Simulation summary

At the r2SCANh level, CClN (Pmmn, #59) shows a calculated Eg^dir of 7.253 eV.

At the r2SCAN+D3(BJ)-ATM level, C₈H₄Cl₂N₂ (C2/c, #15) (under 2 GPa pressure) shows a calculated Eg^dir of 2.645 eV.

At the optB88-vdW level, PbGeBr₄ (C2/m, #12) shows a calculated Eg^dir of 2.220 eV.

According to PBEsol, GaAl₄PAs₄ (Imm2, #44) has a calculated Eg^dir of 1.302 eV.

At the PBEsol level, NaLi₅O₆ (R32, #155) shows a calculated Eg^dir of 2.277 eV.

According to HSE06@PBE, ZnSiO3 (R32) (-0.5% biaxial strain in the (0001) plane) has a calculated Eg^dir of 5.781 eV.

According to HSE06, LaAlF₆ (Fm3̄m, #225) (uniaxial strain ε = +2% along [110]) has a calculated Eg^dir of 9.221 eV, an energy relative to the unstrained structure of 1.118 meV/atom and a uniaxial stress (+ tensile, − compressive) of 1.036 GPa.

At the HSE06 level, delafossite AgAlO₂ (R3̄m, #166) shows a calculated Eg^dir of 4.196 eV and a 50th-percentile optical transition energy of 6.886 eV.

At the PBEsol level, Ir₂SbAsS₂ (P2₁, #4) shows a calculated Eg^dir of 1.493 eV.

According to B3PW91, CCl₃F₃Sn (C2/m, #12) has a calculated Eg^dir of 5.585 eV.

According to HSE06, Rb₄ZnCdGeSn (Cm, #8) has a calculated Eg^dir of 0.817 eV.

At the HSE06 level, zinc-blende MgS shows a calculated Eg^dir of 4.538 eV.

According to HSE06, Sr₂Cu₂MgO₂Se₂ (I4/mmm, #139) (under 16 GPa pressure) has a calculated Eg^dir of 3.198 eV and a hole effective mass (harmonic mean over directions) of 0.530 m₀.

At the r2SCAN+D3(BJ) level, In₄Ga₂P₅As (P3m1, #156) shows a calculated Eg^dir of 0.511 eV.

According to HISS, Xe (P63/mmc) (-3.6% biaxial strain in the (0001) plane, other dimensions held) has a calculated Eg^dir of 7.836 eV. Experimentally, unstrained Xe (fcc, Fm-3m) has a band gap of 9.3 eV.

According to LDA, CsCl-type CsBr (Pm3̄m, #221) has a calculated Eg^dir of 4.532 eV. When it is measured, the band gap is 7.3 eV.